First-principles data

1. layer of H(ads) on Si-terminated hex-MoSi2(10-11), 1.07 nm² cell: rev-vdW-DF2 (remark: not checked against measurements; lies above a mixture of thinner and denser layers in rev-vdW-DF2) E_f per adsorbate at 9.4 nm⁻² (average, referenced to H2(g)) -0.24 eV
2. reaction in water with reactants H3PO4 and GeCl(OH)2(OGeH3) and products P(O)(OH)2(OGeCl(OH)2) and GeH3(OH), undissociated molecules at 1 mol/L in pure water, no explicit solvent: LC-ωPBE-D3(BJ)/SMD//B3LYP-D4 (remark: checked against only a few measurements) reaction Gibbs energy ΔrG at 25 °C 7.7 kJ/mol
3. CaAg2Ge2 (I4/mmm, tetragonal), (101) top surface, current in that plane and perpendicular to [010], single crystal with fully diffuse surfaces: r2SCAN + a Boltzmann size-effect model (remark: not checked against measurements; its bulk resistivity comes from a calculation that missed its lab check) square-wire resistivity at 295 K and 5 nm linewidth 30.2 μΩ-cm, square-wire resistivity at 295 K and 10 nm linewidth 19.8 μΩ-cm, square-wire resistivity at 295 K and 20 nm linewidth 14.4 μΩ-cm
4. (2×2)-O/Ru(0001) (0.25 ML, hcp hollow), C atom (bonded to 3 H and C) of intact adsorbed acetic acid, coverage 0.99 per nm²: r2SCAN ΔSCF on r2SCAN+rVV10 geometries (remark: not checked against measurements) initial-state C 1s CLS vs C bonded to 3 H and C in AcOH(g), with the adsorbate-free surface work function Φ added 0.98 eV
5. acidic hydrolysis of the Si-Si bond of Si(OH)3-SiH3 (Si cluster model) by H3O⁺(aq), 3 further explicit waters, etchant at 1 mol/L, associative path: r2SCAN-D4/SMD//B3LYP-D4 (remark: this method missed its lab check; the change with temperature is unreliable; probably too high, as the hydronium must stay beside the bond) log10 of the per-bond transition state theory rate in s⁻¹ at 80 °C in 1 M etchant -8.8, log10 of the per-bond transition state theory rate in s⁻¹ at 160 °C in 1 M etchant -6.6
6. P42/nmc-phase ZrO2 whose cation sites are 12.5% Sc and whose anion sites are 6.25% F, stress-free, one quasi-random Zr28Sc4O60F4 cell: HSE06 on r2SCAN+rVV10 geometries (remark: not checked against measurements) HOMO energy relative to the polar Pca2_1 phase, anion-aligned -0.15 eV, conduction band minimum relative to that of the polar Pca21 phase (aligned at the anions) 0.08 eV
7. lanthanum lutetium oxide (LaLuO3) (Pnma, orthorhombic): HSE06 on r2SCAN+rVV10 geometries (remark: 4f levels left out) calculated energy gap 6.59 eV [measured: optical gap = 5.6 eV (perovskite)]
8. 3-layer stack of MoSi2N4 in AbBcBbA CaAbAaC AcCbCcA stacking, sites lettered from the bottom, anions in capitals: r2SCAN+rVV10 (remark: not checked against measurements) layer 2 character of the conduction-band minimum (bottom layer = 1) 0.00 %, layer 3 character of the conduction-band minimum (bottom layer = 1) 0.00 %
9. CsCl-type RuAl(110) / about 10 Å of melt-quenched W2C / CsCl-type RuAl(110) junction, the lowest in energy of 3 small samples, listed from the bottom up, close-packed rows parallel: r2SCAN (remark: a learned potential made the glass) mean Bader charge of the interlayer's W atoms 0.73 e, mean Bader charge of the interlayer's C atoms -1.56 e
10. anatase-type TiO2 with Hf occupying 6 of the Ti sites in 8 formula units, one quasi-random cell, stress-free, space group C2/m, the ideal anatase cell's axes a ≤ b: LDA (remark: not checked against measurements) lattice constant a 3.901 Å, unit-cell dimension b 3.902 Å, unit-cell dimension c 10.250 Å, formula-unit volume 39.00 Å^3, largest deviation of α, β or γ from 90° 0.2 degrees
11. amorphous InGaZnO4 of low density (5.24 g/cm³), O atom (bonded to 1 In, 1 Ga and 2 Zn; 2.58 Å from the defect) at an O vacancy (charge +2; the missing O was bonded to 2 Ga and 1 Zn; nearest metals Zn at 1.7 Å, Ga at 2.6 Å, Ga at 2.8 Å, Ga at 3.6 Å and Ga at 3.7 Å): HSE06 on r2SCAN geometries (remark: such values missed their lab check; a learned potential made the glass; includes a lasting rearrangement of the glass) C_Q(¹⁷O) 2.81 MHz
12. gaseous MoOBr3, name: tribromooxomolybdenum: PBE0-D3(BJ)//ωB97X-D3(BJ) (remark: not checked against measurements) ionization energy without geometry relaxation 8.60 eV, adiabatic IP 8.34 eV, electron affinity (vertical) 2.69 eV, adiabatic electron affinity EA_ad 3.13 eV, negative-ion vertical detachment energy 3.47 eV
13. CH4 adsorbed on 4H-SiC(0001), with one H on each top Si atom, coverage 1.02 per nm², intact: RPBE-D3//r2SCAN+rVV10 (remark: not checked against measurements) adsorption energy (negative if bound) -0.11 eV
14. slab model of the antipolar orthorhombic Pbca Hf0.5Zr0.5O2 (100) surface (free-standing, 7 cation layers), indexed on a 10.0 × 5.2 × 5.1 Å cell, Hf and Zr in alternate planes, bare: r2SCAN+rVV10 (remark: not checked against measurements) average cation Bader charge in cation layer 1 (counted from the surface with the higher vacuum level) 2.60 e, average cation Bader charge in cation layer 2 (counted from the surface with the higher vacuum level) 2.67 e, average cation Bader charge in cation layer 3 (counted from the surface with the higher vacuum level) 2.66 e, average cation Bader charge in cation layer 4 (counted from the surface with the higher vacuum level) 2.67 e, average cation Bader charge in cation layer 5 (counted from the surface with the higher vacuum level) 2.67 e, average cation Bader charge in cation layer 6 (counted from the surface with the higher vacuum level) 2.66 e
15. Al-for-Si substitution at an undercoordinated Si site (three Si–N back bonds, one dangling bond) near the interface in SiO2-capped Si3N4, 2.0 Å into the amorphous Si3N4 from interface 1: r2SCAN (remark: one site in one model; shallow levels aren't counted) stable charge state at the a-Si3N4 VBM 0.00 e, stable charge state at the CBM of amorphous Si3N4 -3 e
16. gas-phase bond cleavage in SbCl2(SH)⁻ yielding SbCl(SH) + Cl⁻: ωB97M-V//ωB97X-D3(BJ) (remark: not checked against measurements) dissociation energy (T = 0 K) 1.65 eV